{"compound": "Mn3 Si1 Ti2", "space_group": "P6_3/mmc", "system": "neutral vacant Si site (Vac_Si), 36-atom cell, chemical potentials of the pure elements", "method": "HSE06", "remark": "doubtful: it includes the strain energy of another functional's geometry", "defect formation energy [eV]": 3.94}
{"compound": "As1 Ir1 Zr1", "space_group": "P31m", "system": "Ge on the As site (Ge_As) (next to 3 Ir and 6 Zr), 1-in-9 replacement", "method": "r2SCAN", "remark": "doubtful: the average over energy may be far from the value at the Fermi level itself, and can even change the other way", "D(E) averaged from about 0.4 eV below to about 0.4 eV above E_F [states/eV per atom]": 0.562}
{"compound": "Hf3 O8 Sn1", "space_group": "P2", "method": "HSE06", "average volume per atom [Å³ per atom]": 12.0}
{"compound": "ordered Zr0.2Ti0.8 (001)", "space_group": "I4/m", "system": "film thickness 8.3 Å", "method": "HSE06", "calculated band gap E_g [eV]": 0.00}
{"compound": "Al4 As2 Ga1 Sb3 (010)", "space_group": "Cm", "system": "film thickness 8.4 Å", "method": "HISS+SOC", "calculated band gap E_g [eV]": 1.61}
{"compound": "Co2 Fe2 Ni1 Pt1 (10-10)", "space_group": "P-3m1", "system": "film thickness 3.5 Å", "method": "EAM (force field)", "specific surface energy [J m-2]": 2.38}
{"compound": "Ti3 W1 Zn2", "space_group": "P4/mmm", "system": "Hg on the Zn site (Hg_Zn), 1-in-8 replacement", "method": "r2SCAN+rVV10", "D(E) averaged from about 0.4 eV below to about 0.4 eV above E_F [states/eV per atom]": 0.807}
{"compound": "Pb3 S4 Sn1 (010)", "space_group": "P2_1/m", "system": "film thickness 10.3 Å", "method": "HSEsol", "remark": "doubtful: it includes the strain energy of another functional's geometry", "specific surface energy [J m-2]": 0.37}